Formula, Symmetry, System, Functional, Remark, Electron band mass [m_0]
AlInGa6Te4Se4, #1, -, r2SCAN+D3(BJ), -, 0.14
Mg2HfGeO6, #146, -, r2SCAN, -, 0.50
SiC, #160, "freestanding sheet, 3 layers", r2SCAN+rVV10, -, 0.42
SrGe2I5Br, Cm, -, r2SCAN+rVV10, -, 0.54
NaBH3, #2, -, TM, -, 0.67
Ga2VPO8, #81, -, revTPSS, -, 2.87
Cd2TeSe, #115, -, r2SCAN, -, 0.09
K2MnI5, #107, -, r2SCAN, doubtful, 1.24